Relaxed structures from a DFT study of Rh at the Σ7 (321)[-111] symmetric tilt grain boundary in bcc Mo

They can include metastable forms and reference structures, such as a clean host or a free molecule. Learned potentials proposed many of the starting structures, and made any amorphous part.

A periodic cell (Mo149Rh), relaxed in r2SCAN with the first 20 atoms held:
150
Lattice="7.2764 6.8065 0 -6.3669 6.8065 0 0 0 25.7458" pbc="T T T"
Mo -0.894 1.156 0.536
Mo -4.533 7.961 0.536
Mo -1.804 7.962 0.536
Mo 0.925 7.962 0.536
Mo 3.654 7.962 0.536
Mo -1.869 3.673 0.943
Mo 0.859 3.672 0.943
Mo 3.588 3.673 0.943
Mo -0.05 10.479 0.943
Mo 2.678 10.479 0.943
Mo 0.036 1.312 23.963
Mo -3.602 8.119 23.963
Mo -0.873 8.119 23.963
Mo 1.855 8.119 23.963
Mo 4.584 8.119 23.963
Mo -2.767 5.698 24.999
Mo -0.039 5.698 24.999
Mo 2.69 5.698 24.999
Mo 5.419 5.698 24.999
Mo 1.78 12.504 24.999
Mo -5.468 5.998 2.042
Mo -2.74 6 2.045
Mo -0.01 5.998 2.043
Mo 2.718 5.998 2.043
Mo 5.447 5.999 2.045
Mo -0.012 1.686 2.898
Mo -3.651 8.492 2.898
Mo -0.921 8.493 2.898
Mo 1.804 8.494 2.9
Mo 4.534 8.494 2.896
Mo -3.64 4.073 3.638
Mo -0.913 4.072 3.634
Mo 1.818 4.073 3.639
Mo -1.82 10.879 3.636
Mo 0.908 10.88 3.638
Mo -4.565 6.509 4.543
Mo -1.837 6.506 4.54
Mo 0.89 6.508 4.538
Mo 3.62 6.508 4.539
Mo 6.349 6.508 4.537
Mo -1.835 2.144 5.377
Mo 0.89 2.141 5.367
Mo -2.742 8.949 5.377
Mo -0.022 8.951 5.381
Mo 2.713 8.95 5.371
Mo -2.734 4.561 6.195
Mo -0.003 4.56 6.196
Mo 2.724 4.559 6.191
Mo -0.912 11.368 6.193
Mo 1.814 11.368 6.192
Mo 4.542 7.011 7.044
Mo -0.006 0.201 7.054
Mo -3.645 7.005 7.053
Mo -0.912 6.998 7.056
Mo 1.811 7.003 7.05
Mo -0.913 2.623 7.925
Mo 1.814 2.622 7.902
Mo -1.834 9.431 7.936
Mo 0.905 9.425 7.913
Mo 3.63 9.427 7.923
Mo -4.555 5.034 8.701
Mo -1.817 5.023 8.703
Mo 0.916 5.023 8.709
Mo 3.647 5.066 8.672
Mo 0.001 11.848 8.702
Mo -5.43 7.54 9.581
Mo -2.715 7.463 9.558
Mo 0.014 7.493 9.568
Mo 2.727 7.481 9.575
Mo 5.459 7.491 9.571
Mo -2.732 3.07 10.53
Mo -0.039 3.074 10.546
Rh 2.784 3.09 10.459
Mo -0.837 9.86 10.492
Mo 1.832 9.879 10.539
Mo 1.779 5.439 11.121
Mo 4.483 5.421 11.088
Mo -3.676 5.498 11.088
Mo -0.945 5.483 11.1
Mo 0.867 12.296 11.09
Mo -0.879 1.104 12.118
Mo -1.822 7.938 12.08
Mo 0.938 7.909 12.125
Mo 3.67 7.9 12.112
Mo -4.529 7.93 12.152
Mo -2.763 5.682 13.408
Mo -0.041 5.678 13.418
Mo 2.687 5.699 13.423
Mo 5.43 5.676 13.403
Mo 1.791 12.457 13.408
Mo -1.793 3.152 13.811
Mo 0.925 3.154 13.84
Mo -2.713 9.978 13.796
Mo 0.02 9.956 13.787
Mo 2.759 9.95 13.799
Mo -4.554 7.627 14.909
Mo -1.826 7.641 14.9
Mo 0.904 7.636 14.92
Mo 3.64 7.634 14.917
Mo 6.364 7.623 14.915
Mo -3.635 5.13 15.765
Mo -0.913 5.135 15.772
Mo 1.816 5.134 15.776
Mo 4.546 5.129 15.762
Mo 0.91 11.934 15.768
Mo -0.007 2.742 16.506
Mo 2.723 2.746 16.507
Mo -0.922 9.551 16.502
Mo 1.809 9.553 16.505
Mo 4.54 9.55 16.507
Mo -5.443 7.112 17.407
Mo -2.718 7.115 17.405
Mo 0.008 7.115 17.409
Mo 2.74 7.111 17.411
Mo 5.469 7.111 17.41
Mo -1.809 4.669 18.245
Mo 0.919 4.669 18.246
Mo 3.649 4.67 18.246
Mo 0.009 11.476 18.243
Mo 2.739 11.475 18.244
Mo -0.908 2.249 19.063
Mo 1.821 2.248 19.062
Mo -1.817 9.056 19.062
Mo 0.911 9.056 19.062
Mo 3.64 9.055 19.062
Mo -3.631 6.611 19.921
Mo -0.903 6.611 19.921
Mo 1.825 6.612 19.922
Mo 4.555 6.611 19.922
Mo 0.917 13.417 19.922
Mo -2.72 4.181 20.79
Mo 0.01 4.18 20.791
Mo 2.738 4.18 20.79
Mo -0.9 10.987 20.79
Mo 1.828 10.987 20.789
Mo 0.911 1.769 21.573
Mo -2.727 8.576 21.572
Mo 0.002 8.577 21.572
Mo 2.73 8.576 21.572
Mo 5.459 8.576 21.572
Mo -4.55 6.105 22.435
Mo -1.821 6.105 22.435
Mo 0.907 6.105 22.435
Mo 3.636 6.105 22.435
Mo 6.365 6.105 22.435
Mo -0.919 3.728 23.405
Mo 1.81 3.727 23.406
Mo -1.829 10.534 23.405
Mo 0.9 10.534 23.405
Mo 3.629 10.534 23.404

A slab (Mo149Rh), relaxed in r2SCAN with the first 20 atoms held:
150
Lattice="7.2764 6.8065 0 -6.3669 6.8065 0 0 0 37.22" pbc="T T F"
Mo 0.014 1.483 17.141
Mo -3.624 8.29 17.141
Mo -0.895 8.29 17.141
Mo 1.833 8.29 17.141
Mo 4.562 8.29 17.141
Mo -2.746 5.765 18.059
Mo -0.018 5.765 18.059
Mo 2.711 5.765 18.059
Mo 5.44 5.765 18.059
Mo 1.801 12.571 18.059
Mo -0.871 1.008 19.441
Mo -4.51 7.814 19.441
Mo -1.781 7.814 19.441
Mo 0.948 7.814 19.441
Mo 3.676 7.814 19.441
Mo -1.858 3.556 19.504
Mo 0.871 3.555 19.504
Mo 3.599 3.556 19.504
Mo -0.039 10.362 19.504
Mo 2.69 10.362 19.504
Mo -2.713 5.768 6.492
Mo -0.059 5.79 6.506
Mo 5.507 5.765 6.491
Mo 1.826 12.575 6.501
Rh 2.733 5.781 6.558
Mo -0.034 10.192 7.244
Mo 2.708 10.188 7.247
Mo -1.835 3.39 7.253
Mo 0.892 3.403 7.27
Mo -2.726 10.135 7.259
Mo -4.537 7.758 7.949
Mo 3.671 7.8 7.934
Mo 6.385 7.75 7.943
Mo 0.933 7.73 7.976
Mo -1.808 7.763 7.955
Mo -3.596 5.329 8.828
Mo -0.88 5.333 8.83
Mo 4.563 5.336 8.793
Mo 0.949 12.134 8.816
Mo 1.812 5.321 8.871
Mo 2.777 2.906 9.648
Mo -2.69 2.898 9.654
Mo 0.039 2.892 9.655
Mo -0.862 9.713 9.655
Mo 1.86 9.701 9.656
Mo -5.421 7.273 10.5
Mo -2.696 7.279 10.503
Mo 0.027 7.276 10.506
Mo 2.764 7.268 10.481
Mo 5.487 7.268 10.487
Mo -1.809 4.83 11.375
Mo 0.922 4.83 11.373
Mo 3.657 4.833 11.367
Mo 0.006 11.641 11.359
Mo 2.739 11.64 11.369
Mo -0.9 2.405 12.2
Mo 1.831 2.402 12.203
Mo -1.81 9.21 12.203
Mo 0.921 9.21 12.2
Mo 3.649 9.203 12.197
Mo -3.631 6.779 13.041
Mo -0.901 6.777 13.038
Mo 1.828 6.78 13.038
Mo 4.555 6.78 13.037
Mo 0.916 13.586 13.036
Mo -2.717 4.349 13.894
Mo 0.016 4.346 13.898
Mo 2.742 4.348 13.892
Mo -0.894 11.156 13.892
Mo 1.832 11.153 13.889
Mo 0.92 1.926 14.706
Mo -2.717 8.735 14.706
Mo 0.012 8.734 14.705
Mo 2.74 8.735 14.705
Mo 5.467 8.733 14.704
Mo -4.547 6.286 15.543
Mo -1.818 6.285 15.544
Mo 0.911 6.285 15.545
Mo 3.639 6.286 15.542
Mo 6.368 6.284 15.541
Mo -0.894 3.863 16.471
Mo 1.836 3.864 16.475
Mo -1.804 10.67 16.474
Mo 0.924 10.671 16.473
Mo 3.653 10.67 16.471
Mo -2.746 5.81 20.866
Mo -0.017 5.81 20.866
Mo 2.711 5.81 20.866
Mo 5.44 5.81 20.867
Mo 1.802 12.616 20.866
Mo 0.008 1.53 21.752
Mo -3.629 8.337 21.752
Mo -0.901 8.337 21.752
Mo 1.828 8.337 21.752
Mo 4.556 8.337 21.752
Mo -3.624 3.906 22.439
Mo -0.895 3.906 22.44
Mo 1.833 3.906 22.44
Mo -1.804 10.712 22.44
Mo 0.924 10.712 22.44
Mo -4.557 6.332 23.366
Mo -1.828 6.332 23.366
Mo 0.901 6.332 23.366
Mo 3.629 6.332 23.367
Mo 6.358 6.332 23.366
Mo -1.825 1.971 24.19
Mo 0.904 1.971 24.19
Mo -2.734 8.777 24.19
Mo -0.005 8.777 24.19
Mo 2.723 8.777 24.19
Mo -2.728 4.386 25.005
Mo 0.001 4.386 25.006
Mo 2.73 4.386 25.006
Mo -0.909 11.192 25.006
Mo 1.82 11.192 25.006
Mo -0.001 0.011 25.859
Mo -3.639 6.818 25.859
Mo -0.91 6.818 25.859
Mo 1.818 6.818 25.859
Mo 4.547 6.818 25.859
Mo -0.889 2.454 26.722
Mo 1.84 2.454 26.722
Mo -1.798 9.26 26.722
Mo 0.93 9.26 26.722
Mo 3.659 9.26 26.722
Mo -4.517 4.879 27.568
Mo -1.789 4.879 27.568
Mo 0.94 4.879 27.568
Mo 3.669 4.879 27.568
Mo 0.03 11.686 27.568
Mo -5.433 7.314 28.402
Mo -2.704 7.315 28.402
Mo 0.024 7.314 28.402
Mo 2.753 7.314 28.402
Mo 5.482 7.314 28.402
Mo -2.727 2.934 29.27
Mo 0.001 2.934 29.27
Mo 2.73 2.934 29.27
Mo -0.908 9.741 29.27
Mo 1.82 9.741 29.27
Mo -3.687 5.359 29.974
Mo -0.959 5.359 29.974
Mo 1.77 5.359 29.975
Mo 4.498 5.359 29.975
Mo 0.86 12.166 29.974
Mo -4.568 7.758 30.719
Mo -1.84 7.758 30.719
Mo 0.889 7.758 30.719
Mo 3.618 7.758 30.719
Mo 6.346 7.758 30.719

A slab (Mo150Rh), relaxed in r2SCAN with the first 20 atoms held:
151
Lattice="7.2764 6.8065 0 -6.3669 6.8065 0 0 0 37.22" pbc="T T F"
Mo 0.014 1.483 17.141
Mo -3.624 8.29 17.141
Mo -0.895 8.29 17.141
Mo 1.833 8.29 17.141
Mo 4.562 8.29 17.141
Mo -2.746 5.765 18.059
Mo -0.018 5.765 18.059
Mo 2.711 5.765 18.059
Mo 5.44 5.765 18.059
Mo 1.801 12.571 18.059
Mo -0.871 1.008 19.441
Mo -4.51 7.814 19.441
Mo -1.781 7.814 19.441
Mo 0.948 7.814 19.441
Mo 3.676 7.814 19.441
Mo -1.858 3.556 19.504
Mo 0.871 3.555 19.504
Mo 3.599 3.556 19.504
Mo -0.039 10.362 19.504
Mo 2.69 10.362 19.504
Mo -2.734 5.775 6.503
Mo -0.006 5.775 6.503
Mo 2.723 5.775 6.503
Mo 5.452 5.775 6.503
Mo 1.814 12.581 6.503
Mo -1.852 3.375 7.246
Mo 0.876 3.376 7.245
Mo 3.605 3.375 7.246
Mo -0.033 10.182 7.245
Mo 2.696 10.182 7.245
Mo -4.537 7.758 7.955
Mo -1.808 7.758 7.955
Mo 0.921 7.758 7.955
Mo 3.649 7.758 7.955
Mo 6.378 7.758 7.955
Mo -3.6 5.329 8.82
Mo -0.872 5.329 8.82
Mo 1.857 5.329 8.82
Mo 4.586 5.329 8.82
Mo 0.948 12.135 8.82
Mo -2.687 2.898 9.653
Mo 0.042 2.898 9.653
Mo 2.77 2.898 9.653
Mo -0.868 9.704 9.653
Mo 1.861 9.704 9.653
Mo -5.423 7.271 10.501
Mo -2.695 7.271 10.501
Mo 0.034 7.271 10.501
Mo 2.763 7.271 10.501
Mo 5.491 7.271 10.501
Mo -1.806 4.832 11.369
Mo 0.922 4.832 11.369
Mo 3.651 4.832 11.369
Mo 0.013 11.638 11.369
Mo 2.741 11.638 11.369
Mo -0.898 2.402 12.2
Mo 1.831 2.402 12.2
Mo -1.808 9.209 12.2
Mo 0.921 9.209 12.2
Mo 3.65 9.209 12.2
Mo -3.63 6.78 13.039
Mo -0.901 6.78 13.039
Mo 1.827 6.78 13.039
Mo 4.556 6.78 13.039
Mo 0.918 13.586 13.039
Mo -2.714 4.348 13.892
Mo 0.015 4.348 13.892
Mo 2.744 4.348 13.892
Mo -0.895 11.154 13.892
Mo 1.834 11.154 13.892
Mo 0.92 1.928 14.705
Mo -2.718 8.734 14.705
Mo 0.011 8.734 14.705
Mo 2.74 8.734 14.705
Mo 5.468 8.734 14.705
Mo -4.545 6.285 15.542
Mo -1.817 6.285 15.543
Mo 0.912 6.285 15.543
Mo 3.641 6.285 15.543
Mo 6.369 6.285 15.542
Mo -0.895 3.864 16.474
Mo 1.834 3.864 16.474
Mo -1.804 10.671 16.473
Mo 0.925 10.671 16.473
Mo 3.653 10.671 16.474
Mo -2.751 5.811 20.866
Mo -0.021 5.811 20.868
Mo 2.707 5.809 20.866
Mo 5.436 5.81 20.866
Mo 1.798 12.615 20.866
Mo 4.55 8.338 21.749
Mo 0.001 1.531 21.752
Mo -3.633 8.336 21.751
Mo -0.904 8.338 21.752
Mo 1.824 8.338 21.752
Mo -3.63 3.906 22.44
Mo -0.9 3.907 22.435
Mo 1.829 3.905 22.441
Mo -1.81 10.712 22.442
Mo 0.917 10.713 22.441
Mo -4.563 6.334 23.365
Mo -1.832 6.331 23.367
Mo 0.896 6.332 23.365
Mo 3.622 6.331 23.366
Mo 6.352 6.33 23.365
Mo -1.83 1.971 24.196
Mo 0.902 1.971 24.183
Mo -2.736 8.777 24.191
Mo -0.011 8.773 24.195
Mo 2.715 8.775 24.192
Mo -2.737 4.393 24.999
Mo -0.003 4.384 25.002
Mo 2.723 4.383 25.012
Mo -0.917 11.192 25.013
Mo 1.811 11.191 25.008
Mo -0.005 0.009 25.858
Mo -3.647 6.822 25.858
Mo -0.917 6.818 25.864
Mo 1.808 6.814 25.864
Mo 4.54 6.81 25.857
Mo -0.911 2.447 26.686
Mo 1.84 2.452 26.72
Mo -1.805 9.26 26.727
Mo 0.918 9.264 26.729
Mo 3.64 9.256 26.715
Mo -4.523 4.88 27.56
Mo -1.798 4.877 27.551
Mo 0.931 4.876 27.583
Mo 3.652 4.879 27.582
Mo 0.025 11.691 27.575
Mo -5.439 7.322 28.402
Mo -2.706 7.305 28.408
Mo 0.023 7.301 28.422
Mo 2.749 7.329 28.392
Mo 5.467 7.31 28.389
Mo -2.739 2.947 29.241
Mo -0.053 2.921 29.201
Mo 2.754 2.934 29.298
Mo -0.92 9.744 29.275
Mo 1.804 9.738 29.273
Mo -3.673 5.346 29.98
Mo -0.963 5.34 30.029
Mo 4.508 5.391 29.987
Mo 0.867 12.192 29.98
Mo 1.787 5.381 30.055
Mo -0.931 1.006 30.73
Mo -1.859 7.723 30.733
Mo 0.905 7.742 30.733
Mo 3.634 7.765 30.712
Mo -4.542 7.764 30.753
Rh 0.924 3.393 31.416

A slab (Mo149Rh), relaxed in r2SCAN with the first 20 atoms held:
150
Lattice="7.2764 6.8065 0 -6.3669 6.8065 0 0 0 37.22" pbc="T T F"
Mo 0.014 1.483 17.141
Mo -3.624 8.29 17.141
Mo -0.895 8.29 17.141
Mo 1.833 8.29 17.141
Mo 4.562 8.29 17.141
Mo -2.746 5.765 18.059
Mo -0.018 5.765 18.059
Mo 2.711 5.765 18.059
Mo 5.44 5.765 18.059
Mo 1.801 12.571 18.059
Mo -0.871 1.008 19.441
Mo -4.51 7.814 19.441
Mo -1.781 7.814 19.441
Mo 0.948 7.814 19.441
Mo 3.676 7.814 19.441
Mo -1.858 3.556 19.504
Mo 0.871 3.555 19.504
Mo 3.599 3.556 19.504
Mo -0.039 10.362 19.504
Mo 2.69 10.362 19.504
Mo -2.734 5.775 6.503
Mo -0.006 5.775 6.503
Mo 2.723 5.775 6.503
Mo 5.452 5.775 6.503
Mo 1.813 12.581 6.503
Mo -1.852 3.375 7.245
Mo 0.876 3.375 7.245
Mo 3.605 3.375 7.245
Mo -0.033 10.182 7.245
Mo 2.695 10.182 7.245
Mo -4.537 7.758 7.955
Mo -1.808 7.758 7.955
Mo 0.921 7.758 7.955
Mo 3.649 7.758 7.955
Mo 6.378 7.758 7.955
Mo -3.6 5.329 8.82
Mo -0.872 5.329 8.82
Mo 1.857 5.329 8.82
Mo 4.586 5.329 8.82
Mo 0.947 12.135 8.82
Mo -2.687 2.898 9.653
Mo 0.042 2.898 9.653
Mo 2.77 2.898 9.653
Mo -0.868 9.704 9.653
Mo 1.861 9.704 9.653
Mo -5.423 7.271 10.501
Mo -2.695 7.271 10.501
Mo 0.034 7.271 10.501
Mo 2.762 7.271 10.501
Mo 5.491 7.271 10.501
Mo -1.807 4.832 11.369
Mo 0.922 4.832 11.369
Mo 3.651 4.832 11.369
Mo 0.012 11.638 11.369
Mo 2.741 11.638 11.369
Mo -0.898 2.402 12.2
Mo 1.83 2.402 12.2
Mo -1.808 9.209 12.2
Mo 0.921 9.209 12.2
Mo 3.649 9.209 12.2
Mo -3.63 6.78 13.039
Mo -0.901 6.78 13.039
Mo 1.827 6.78 13.039
Mo 4.556 6.78 13.039
Mo 0.918 13.586 13.039
Mo -2.714 4.348 13.892
Mo 0.015 4.348 13.891
Mo 2.743 4.348 13.891
Mo -0.895 11.154 13.892
Mo 1.834 11.154 13.891
Mo 0.92 1.928 14.705
Mo -2.718 8.735 14.705
Mo 0.011 8.734 14.705
Mo 2.739 8.734 14.705
Mo 5.468 8.734 14.705
Mo -4.545 6.285 15.543
Mo -1.817 6.285 15.542
Mo 0.912 6.285 15.543
Mo 3.64 6.285 15.543
Mo 6.369 6.285 15.543
Mo -0.895 3.864 16.474
Mo 1.833 3.864 16.473
Mo -1.804 10.67 16.473
Mo 0.925 10.671 16.473
Mo 3.653 10.671 16.474
Mo -2.752 5.81 20.867
Mo -0.024 5.811 20.868
Mo 2.706 5.809 20.863
Mo 5.435 5.81 20.866
Mo 1.798 12.617 20.867
Mo 0.005 1.53 21.753
Mo -3.634 8.336 21.751
Mo -0.905 8.338 21.751
Mo 1.824 8.337 21.753
Mo 4.553 8.338 21.751
Mo -3.63 3.905 22.443
Mo -0.902 3.906 22.435
Mo 1.826 3.905 22.439
Mo -1.81 10.712 22.438
Mo 0.92 10.713 22.439
Mo -4.562 6.331 23.366
Mo -1.835 6.331 23.366
Mo 0.894 6.333 23.367
Mo 3.623 6.332 23.366
Mo 6.351 6.331 23.367
Mo -1.833 1.968 24.194
Mo 0.897 1.972 24.189
Mo -2.738 8.777 24.189
Mo -0.012 8.781 24.191
Mo 2.719 8.778 24.191
Mo -2.733 4.388 25.004
Mo -0.007 4.387 25.006
Mo 2.722 4.383 24.997
Mo -0.909 11.19 25
Mo 1.809 11.195 25.016
Mo -0.009 0.009 25.859
Mo -3.643 6.821 25.862
Mo -0.915 6.821 25.86
Mo 1.808 6.823 25.857
Mo 4.534 6.809 25.868
Mo -0.893 2.466 26.716
Mo 1.828 2.452 26.718
Mo -1.798 9.27 26.737
Mo 0.927 9.257 26.729
Mo 3.654 9.262 26.725
Mo 3.649 4.86 27.505
Mo -4.522 4.883 27.569
Mo -1.797 4.88 27.565
Mo 0.938 4.889 27.575
Mo 0.012 11.693 27.584
Mo -5.431 7.32 28.398
Mo -2.701 7.32 28.405
Mo 0.02 7.308 28.396
Mo 2.76 7.299 28.413
Mo 5.498 7.342 28.393
Mo -0.005 2.935 29.276
Mo 2.736 2.956 29.252
Mo -0.903 9.714 29.308
Mo 1.817 9.734 29.276
Mo 4.522 9.742 29.292
Rh 4.475 5.361 29.88
Mo -3.697 5.363 29.987
Mo -0.959 5.351 29.982
Mo 1.722 5.371 29.994
Mo 0.901 12.159 29.967
Mo 6.324 7.73 30.684
Mo -4.578 7.776 30.697
Mo -1.813 7.752 30.718
Mo 0.909 7.75 30.728
Mo 3.568 7.786 30.728
